Computed values

We ran r2SCAN meta-GGA on monoclinic ErWO$_4$Cl [C2/m, #12] (remark: elastically unstable) and found that its elastic constant (C46) is 8.3 GPa. We ran r2SCAN meta-GGA on monoclinic Ba$_2$Mg$_3$In$_2$ [C2/m, #12] and found that its elastic constant (C46) is -1.5 GPa. We ran r²SCAN+rVV10 on monoclinic C$_4$H$_8$ErNO$_8$ [P2$_1$, #4] and found that its elastic constant (C46) is 6.9 GPa. When MnPd5Sb [P4/mmm] is calculated with r2SCAN meta-GGA, the elastic constant (C11) is 197 GPa, the elastic constant (C12) is 113 GPa, the elastic constant (C13) is 130 GPa, the elastic constant (C33) is 195 GPa, the elastic constant (C44) is 77.1 GPa and the elastic constant (C66) is 65.7 GPa. When cubic BaSi$_2$ is calculated with r2SCAN meta-GGA, the elastic constant (C11) is 94.2 GPa, the elastic constant (C12) is 38.4 GPa and the elastic constant (C44) is 47.6 GPa. We ran r²SCAN+U on alpha-VO(TeO$_3$) and found that its elastic constant (C46) is 5.7 GPa. When monoclinic Pt$_2$B [P2$_1$/c, #14] is calculated with r2SCAN meta-GGA, the elastic constant (C46) is -0.1 GPa. We ran r2SCAN meta-GGA on Pd4PtAg5 [P-1] and found that its elastic constant (C11) is 231 GPa, its elastic constant (C12) is 102 GPa, its elastic constant (C13) is 112 GPa, its elastic constant (C22) is 213 GPa, its elastic constant (C23) is 118 GPa and its elastic constant (C33) is 205 GPa. When Heusler Ru$_2$TiAl is calculated with r2SCAN meta-GGA, the elastic constant (C11) is 358 GPa, the elastic constant (C12) is 161 GPa and the elastic constant (C44) is 97.6 GPa. We ran r2SCAN meta-GGA on monoclinic CuAsP [P2$_1$/c, #14] and found that its elastic constant (C11) is 147 GPa, its elastic constant (C12) is 59.7 GPa, its elastic constant (C13) is 60.2 GPa, its elastic constant (C22) is 142 GPa, its elastic constant (C23) is 60.9 GPa and its elastic constant (C33) is 131 GPa. We ran r²SCAN+rVV10 on CaLa2ZrAs4 [P2/m] and found that its elastic constant (C46) is 19.3 GPa. We ran r2SCAN meta-GGA on SrRu2BP [I4mm] and found that its elastic constant (C11) is 247 GPa, its elastic constant (C12) is 77.4 GPa, its elastic constant (C13) is 44.7 GPa, its elastic constant (C33) is 109 GPa, its elastic constant (C44) is 32.5 GPa and its elastic constant (C66) is 123 GPa. When monoclinic Ba$_3$Pd$_4$In$_2$ [C2/m, #12] is calculated with r2SCAN meta-GGA, the elastic constant (C11) is 64.8 GPa, the elastic constant (C12) is 34.0 GPa, the elastic constant (C13) is 32.4 GPa, the elastic constant (C22) is 89.0 GPa, the elastic constant (C23) is 44.2 GPa and the elastic constant (C33) is 75.9 GPa. We ran r2SCAN meta-GGA on Ba13Nb14O42 [P-1] and found that its elastic constant (C11) is 331 GPa, its elastic constant (C12) is 122 GPa, its elastic constant (C13) is 108 GPa, its elastic constant (C22) is 318 GPa, its elastic constant (C23) is 120 GPa and its elastic constant (C33) is 332 GPa. When monoclinic SrAl$_2$SiS$_6$ [C2/c, #15] is calculated with r²SCAN+rVV10, the elastic constant (C11) is 43.3 GPa, the elastic constant (C12) is 28.0 GPa, the elastic constant (C13) is 28.8 GPa, the elastic constant (C22) is 38.4 GPa, the elastic constant (C23) is 18.0 GPa and the elastic constant (C33) is 67.0 GPa. We ran r2SCAN meta-GGA on triclinic RuMo$_2$Se$_4$ [P$\bar{1}$, #2] and found that its elastic constant (C45) is 0.3 GPa, its elastic constant (C46) is -0.5 GPa and its elastic constant (C56) is -0.4 GPa.